DFT-r2SCAN run on 8H-SiC (P63mc), Mn substituting for Si (site 2 of 4), 12.5% Mn finished: total magnetization of the cell = 2.951 Bohr magnetons, largest atomic spin magnetic moment = 2.751 Bohr magnetons
DFT-PBEsol run on zircon-type ZrSiO4, Bi substituting for Si, substituted fraction x = 1/8 finished: total magnetization of the cell = 1 Bohr magnetons, largest atomic spin magnetic moment = 0.165 Bohr magnetons
r2SCAN+D3(BJ)-ATM run on LaScB2O6 (R-3, No. 148), Ba substituting for La, substituted fraction x = 1/4 finished: total magnetization of the cell = 1 Bohr magnetons, largest atomic spin magnetic moment = 0.067 Bohr magnetons
DFT-PBEsol run on CoAg3Al3 (R3m, No. 160), neutral vacant Ag site (site 1 of 3), 28 atoms per supercell (remark: doubtful: the cells may differ in a second way, such as a distortion that only some of them made, so their differences needn't come from the stated change) finished: total magnetization of the cell = 3.844 Bohr magnetons, largest atomic spin magnetic moment = 1.073 Bohr magnetons
DFT-r2SCAN run on K2InBiCl6 (R3), Sr substituting for K (site 2 of 2), 1 in 8 finished: total magnetization of the cell = 1 Bohr magnetons, largest atomic spin magnetic moment = 0.429 Bohr magnetons
DFT (LDA) run on CoB2SnO6 (R-3, No. 148), F substituting for O, substituted fraction x = 1/18 finished: total magnetization of the cell = 8 Bohr magnetons, largest atomic spin magnetic moment = 2.415 Bohr magnetons
rVV10 run on VBr2 (P-3m1), neutral He interstitial, 27-atom cell (remark: not the ground state) finished: total magnetization of the cell = 27 Bohr magnetons, largest atomic spin magnetic moment = 2.692 Bohr magnetons
Hartree-Fock run on Sc2CdSe4 (I4_1/amd, No. 141), Ti substituting for Sc, substituted fraction x = 1/8 (remark: doubtful) finished: total magnetization of the cell = 1 Bohr magnetons
r2SCAN+D3(BJ)-ATM run on calcium hexafluorosilicate (R-3, No. 148), neutral vacant Si site, 32 atoms per supercell finished: total magnetization of the cell = 4 Bohr magnetons, largest atomic spin magnetic moment = 0.656 Bohr magnetons
rVV10 run on GaSe (P-6m2), Au substituting for Se (site 2 of 2), 1 in 16 (remark: doubtful: the moment doesn't fit the electron count, so bands are partly filled on this k-mesh) finished: total magnetization of the cell = 0.883 Bohr magnetons, largest atomic spin magnetic moment = 0.097 Bohr magnetons
r2SCANh run on W3MoS6Te2 (P-6m2, No. 187), neutral Mo-on-Te antisite, 36 atoms per supercell (remark: doubtful) finished: total magnetization of the cell = 0.500 Bohr magnetons, largest atomic spin magnetic moment = 0.394 Bohr magnetons
DFT (LDA) run on pyrite-type tin dioxide, Ir substituting for Sn, substituted fraction x = 1/8 finished: total magnetization of the cell = 1.031 Bohr magnetons, largest atomic spin magnetic moment = 0.444 Bohr magnetons
DFT-r2SCAN run on LaCoC2 (Cc, No. 9), Mn substituting for Co, substituted fraction x = 1/8 (remark: doubtful: the moment doesn't fit the electron count, so bands are partly filled on this k-mesh) finished: total magnetization of the cell = 2.158 Bohr magnetons, largest atomic spin magnetic moment = 2.623 Bohr magnetons
DFT-r2SCAN run on K2Mo2O7 (P-1), F substituting for O (site 3 of 7), 1 in 28 finished: total magnetization of the cell = 1 Bohr magnetons, largest atomic spin magnetic moment = 0.495 Bohr magnetons
EV93 run on rh-indium oxide, P substituting for O, substituted fraction x = 1/18 finished: total magnetization of the cell = 1.002 Bohr magnetons, largest atomic spin magnetic moment = 0.344 Bohr magnetons
DFT-HSE06 run on Ti4MnSe8 (R-3m, No. 166), Pb substituting for Ti (site 2 of 2), substituted fraction x = 1/16 (remark: doubtful) finished: total magnetization of the cell = 26 Bohr magnetons
DFT-r2SCAN run on NaLi2InF6 (R3, No. 146), neutral vacant Li site (site 2 of 2), 40 atoms per supercell finished: total magnetization of the cell = 1 Bohr magnetons, largest atomic spin magnetic moment = 0.089 Bohr magnetons
DFT-r2SCAN run on MgMn2P2O8F2 (P-1, No. 2), neutral vacant Mn site (site 1 of 2), 30 atoms per supercell finished: total magnetization of the cell = 3 Bohr magnetons, largest atomic spin magnetic moment = 2.635 Bohr magnetons
DFT-PBEsol run on SrMnSn (P4/nmm, No. 129), neutral Sn interstitial, 24 atoms per supercell finished: total magnetization of the cell = 0.039 Bohr magnetons, largest atomic spin magnetic moment = 3.655 Bohr magnetons
DFT-r2SCAN run on alpha-gallium oxide (R-3c, No. 167), Ti substituting for Ga, substituted fraction x = 1/16 (remark: doubtful: the run may have ended in a false, metastable or unconverged electronic or spin state) finished: total magnetization of the cell = 0.926 Bohr magnetons, largest atomic spin magnetic moment = 0.699 Bohr magnetons
DFT-r2SCAN run on chromium thiophosphate (C2/m, No. 12), Sb substituting for P, substituted fraction x = 1/6 finished: total magnetization of the cell = 18 Bohr magnetons, largest atomic spin magnetic moment = 2.854 Bohr magnetons
GAM run on Rb3NaW2O8 (P-3m1, No. 164), As substituting for O (2-fold site), substituted fraction x = 1/16 finished: total magnetization of the cell = 1 Bohr magnetons, largest atomic spin magnetic moment = 0.339 Bohr magnetons
PBEsol+U run on M-yttrium tantalate (C2/c, No. 15), Cd substituting for Ta, substituted fraction x = 1/4 finished: total magnetization of the cell = 3 Bohr magnetons, largest atomic spin magnetic moment = 0.663 Bohr magnetons
r2SCAN+rVV10 run on K2H6CoP2O8 (C2/m, No. 12), neutral vacant H site (next to 1 P), 38 atoms per supercell finished: total magnetization of the cell = 7 Bohr magnetons, largest atomic spin magnetic moment = 2.666 Bohr magnetons
DFT-r2SCAN run on Sn3GeSi6 (Cm, No. 8), neutral vacant Sn site (site 1 of 3), 30 atoms per supercell (remark: doubtful: the moment doesn't fit the electron count, so bands are partly filled on this k-mesh) finished: total magnetization of the cell = 1.407 Bohr magnetons, largest atomic spin magnetic moment = 0.224 Bohr magnetons
DFT-r2SCAN run on stannite Cu2ZnGeS4 (I-42m), Ni substituting for Cu, 1 in 10 finished: total magnetization of the cell = 1 Bohr magnetons, largest atomic spin magnetic moment = 0.769 Bohr magnetons
DFT-PBEsol run on Ac2SH4 (R-3m, No. 166), neutral vacant Ac site, 49 atoms per supercell (remark: doubtful) finished: total magnetization of the cell = 3 Bohr magnetons
DFT-r2SCAN run on Cs2AuAs (Cmcm, No. 63), neutral vacant Cs site, 32 atoms per supercell (remark: doubtful: the moment doesn't fit the electron count, so bands are partly filled on this k-mesh) finished: total magnetization of the cell = 0.750 Bohr magnetons, largest atomic spin magnetic moment = 0.080 Bohr magnetons
DFT-r2SCAN run on HP-clinoenstatite magnesium metasilicate, Fe substituting for Si, 8.33% Fe-doped (remark: doubtful: the cell isn't fully relaxed) finished: total magnetization of the cell = 4 Bohr magnetons, largest atomic spin magnetic moment = 3.048 Bohr magnetons
DFT-HSE06 run on In2GaP2As (Cm, No. 8), Pb substituting for In (next to 1 As and 3 P), substituted fraction x = 1/12 (remark: doubtful) finished: total magnetization of the cell = 0.500 Bohr magnetons, largest atomic spin magnetic moment = 0.053 Bohr magnetons
OFR2 run on two-layer pseudowollastonite (CaSiO3) (C2/c), Sb substituting for Si (site 1 of 2), 1 in 6 finished: total magnetization of the cell = 1 Bohr magnetons, largest atomic spin magnetic moment = 0.253 Bohr magnetons
DFT-PBEsol run on LaPS (Pnma), Ge substituting for P, 1 in 8 (remark: doubtful) finished: total magnetization of the cell = 0.250 Bohr magnetons, largest atomic spin magnetic moment = 0.046 Bohr magnetons